| Formula | Space group | Theory | Remark | Enthalpy of formation [eV per atom] | measured |
|---|---|---|---|---|---|
| Tl2Sn2S3 | C2/m | PBEsol | - | -0.4 | - |
| K$_{2}$InF$_{5}$ | P4/mmm, no. 123 | HSE06 | - | -2.8 | - |
| Pb$_{4}$S$_{2}$SeTe | P4mm, no. 99 | PBEsol | - | -0.5 | - |
| YMgPd6 | P4/mmm | HSE06 | doubtful: it includes the strain energy of another functional's geometry | -0.8 | - |
| WTi$_{3}$N$_{4}$ | Cmm2, no. 35 | PBEsol | - | -1.4 | - |
| NbZrTi2N4 | Pmm2 | SevenNet-l3i5 (machine-learned potential) | - | -1.5 | - |
| TiSn$_{3}$C$_{4}$ | R3m, no. 160 | SCAN+rVV10 | - | 0.5 | - |
| CuC2N2Te2 | P-1 | HSE06+D3(BJ) | - | 0.5 | - |
| Au4CuIn | C2/m | optB86b-vdW | doubtful: it includes the strain energy of another functional's geometry | -0.1 | - |
| AuCu | I4$_{1}$/amd, no. 141 | r2SCAN+rVV10 | doubtful: it includes the strain energy of another functional's geometry | 0.0 | AuCu (AuCu I, P4/mmm): formation enthalpy -17.9 kJ/mol (298 K) |
| CaAgSI | R-3m, no. 166 | rVV10 | - | -1.3 | - |
| Cd$_{2}$Zn$_{3}$S$_{3}$Te$_{2}$ | Cm, no. 8 | mBEEF | doubtful: it includes the strain energy of another functional's geometry | -0.7 | - |
| RbAu$_{3}$Se$_{2}$ | P-3m1, no. 164 | PBEsol | - | -0.4 | - |
| AuNi2CuN | P4/mmm, #123 | r2SCAN+rVV10 | - | -0.1 | - |
| Ba3CdSn2O8 | Pm | r2SCAN | - | -2.2 | - |
| Ti$_{2}$Re | P-3m1, no. 164 | OFR2 | - | -0.3 | - |
| GdAgO | P4/nmm | r2SCAN | - | -2.1 | - |
| MgCu$_{4}$Sn | F-43m, no. 216 | OFR2 | - | -0.1 | - |
| Zr$_{2}$VCN$_{2}$ | Cm, no. 8 | r2SCAN | - | -1.0 | - |
| ZrScRu$_{2}$Co$_{4}$C$_{2}$ | I4/mmm, no. 139 | MS0 | doubtful: it includes the strain energy of another functional's geometry | -0.2 | - |
| Ba2SrHf3O9 | P-3m1 | r2SCAN | doubtful: it includes the strain energy of another functional's geometry | -3.6 | - |
| GaAl$_{5}$P$_{3}$As$_{3}$ | P3m1, no. 156 | PET-OMAD-S (machine-learned potential) | - | -0.5 | - |
| BaSr$_{2}$Mg | P4/mmm, no. 123 | r2SCAN | - | 0.0 | - |
| CdRh$_{2}$Sn | Fm-3m, no. 225 | r2SCAN | - | -0.4 | - |